Task: estimate the harmonic transition-state theory on r²SCAN+rVV10//rev-vdW-DF2 result for the surface reaction CCHCHCHC* + O* ⟶ CCHCHCC* + OH* on the Ru(10-15) slab (remark: the same calculation in rev-vdW-DF2 missed its lab check on barriers).
Answer: log10 of the forward rate constant in s⁻¹ (200 °C, per site at unit coverages) -5.9, log10 of the forward rate constant in s⁻¹ (300 °C, per site at unit coverages) -2.5, log10 of the forward rate constant in s⁻¹ (400 °C, per site at unit coverages) -0.2 and log10 of the backward rate constant in s⁻¹ (300 °C, per site at unit coverages) 1.7

Q: What does harmonic transition-state theory on r²SCAN+rVV10//rev-vdW-DF2 give for the F-transfer step from adsorbed BHF to the Mo(321) surface, BHF* → BH* + F* (remark: the same calculation in rev-vdW-DF2 missed its lab check on barriers)?
A: The log10 of the forward rate constant in s⁻¹ (200 °C) is 9.4, the log10 of the forward rate constant in s⁻¹ (300 °C) is 10.0, the log10 of the forward rate constant in s⁻¹ (400 °C) is 10.5 and the log10 of the backward rate constant in s⁻¹ (300 °C, per site at unit coverages) is 1.7.